Simulation summary

Crystal  Symmetry  Functional  Result
RhIrZn6  Pmm2  DFT-r2SCAN  stiffness coefficient c11 265 GPa; stiffness coefficient c12 95.6 GPa; stiffness coefficient c13 113 GPa; stiffness coefficient c22 262 GPa; stiffness coefficient c23 102 GPa; stiffness coefficient c33 208 GPa
K4Al2Nb11O20F  I4/mmm  DFT-r2SCAN  stiffness coefficient c11 291 GPa; stiffness coefficient c12 120 GPa; stiffness coefficient c13 83.1 GPa; stiffness coefficient c33 254 GPa; stiffness coefficient c44 76.6 GPa; stiffness coefficient c66 108 GPa